{"compound": "α-In2Se3-type monolayer of In2SeTe2 (Se-In-Te-In-Te from the bottom)", "system": "coherent reversal path at constant lattice, polar (tetrahedral site at bottom) form", "method": "HSE06 on r2SCAN+rVV10 geometries", "remark": "not checked against measurements; not at this method's own saddle", "ΔE_sw from the polar form [meV per 5-atom cell]": 63.13}